First-principles data

Calculations on a complex of a hydrogen interstitial defect and an iron interstitial defect in silicon (Si) (q = +1, point group Cs) with DFT (r2SCAN) yield a mean distance from H to 2 Si neighbours (for the defect's H, 64-site cell, one k-point) of 1.660 Å and a net spin moment of 2 μB.
Calculations on a hydrogen interstitial defect in hafnium silicate (HfSiO₄) in I4₁/amd (C_2h configuration in charge state -1) with RPBE at r²SCAN's lattice yield a mean distance from H to 2 Si neighbours (for the defect's H) of 1.604 Å.
With DFT (r2SCAN), we obtain for a complex of a hydrogen interstitial defect and nitrogen replacing carbon in 4H-silicon carbide (polytype 4H, total charge Q = 0, local symmetry Cs) a mean distance from H to 2 Si neighbours (for the defect's H) of 1.665 Å, a mean distance from N to 2 Si neighbours (for the defect's N) of 1.846 Å and a net spin moment of 0 μB.